Computed values

| Compound | Space group | System | Functional | Remark | Result |
|---|---|---|---|---|---|
| BiPbCsI<sub>6</sub> | No. 149 | - | DFT-PBEsol | - | hole effective mass m<sub>h</sub>* harmonically averaged over directions 4.752 mₑ; arithmetic mean of the Voigt and Reuss shear moduli 2.01 GPa; modulus of elasticity (Hill average) 5.47 GPa; C11 14.78 GPa; C12 10.34 GPa |
| Hf3NbNi2 | Fmm2 | - | DFT-PBEsol | - | lowest optical phonon frequency at Γ (imaginary shown as negative) 99.57 1/cm |
| Co<sub>3</sub>Ta<sub>8</sub>C | No. 89 | - | DFT (LDA) | - | density of states N(E) averaged over approximately E<sub>F</sub> ± 0.4 eV 0.852 states/eV per atom |
| LuTaO4 | Cmcm | - | DFT-r2SCAN | - | ΔH<sub>f</sub> -3.34 eV per atom |
| TaMnCoAl | F-43m | at 4.5 GPa | DFT-PBEsol | without LO-TO splitting | highest phonon wavenumber at q = 0 (without LO–TO splitting) 349 1/cm |
| Au<sub>2</sub>Pd<sub>3</sub>Mg | No. 164 | cell parameters taken from MgPd<sub>3</sub>Cu<sub>2</sub> | HSEsol | - | density of states N(E) averaged over approximately E<sub>F</sub> ± 0.2 eV 0.142 states/eV per atom |
| ordered CdS<sub>0.2</sub>Te<sub>0.8</sub> | No. 160 | +0.8% [1-100] uniaxial strain | DFT-PBEsol | - | E(ε) − E(0) 0.261 meV/atom; σ<sub>uniaxial</sub> (tensile > 0) 0.327 GPa |
| Na2SrGeCl6 | R3 | on the lattice of Ag2SrGeCl6 | GW (G0W0 from HSE06) | - | calculated electronic band gap 6.50 eV |
| ordered Cd<sub>0.75</sub>Zn<sub>0.25</sub>Se | No. 121 | - | PET-OMAD-S (machine-learned potential) | - | V/N 26.6 Å^3/atom |
| ordered KNa<sub>0.5</sub>Li<sub>0.5</sub>ZnSe<sub>2</sub> | No. 21 | - | PET-OMAD-S (machine-learned potential) | - | arithmetic mean of the Voigt and Reuss shear moduli 11.82 GPa; modulus of elasticity (Hill average) 30.69 GPa; polycrystalline Poisson's ratio ν (Hill average) 0.298; polycrystalline longitudinal elastic wave velocity v<sub>l</sub> 3.261 km/s; shear sound speed (polycrystalline) 1.749 km/s; θ<sub>D</sub> from the mean sound velocity 202.1 K |
| RbMgAgTe2 | I-4m2 | - | DFT-PBEsol | - | B<sub>0</sub> 23 GPa |
| Pt<sub>2</sub>KSe<sub>3</sub> | No. 166 | - | DFT-PBEsol | - | lowest optical phonon frequency at Γ (imaginary shown as negative) 51.10 1/cm; lattice thermal conductivity at 300 K, averaged over x, y and z 2.503 W/(m K); lattice thermal conductivity perpendicular to the c axis at 300 K 3.486 W/(m K); c-axis phonon thermal conductivity κ<sub>ph</sub> at T = 300 K 0.535 W/(m K); isotopically pure lattice thermal conductivity κ<sub>pure</sub> at 300 K, averaged over x, y and z 2.562 W/(m K) |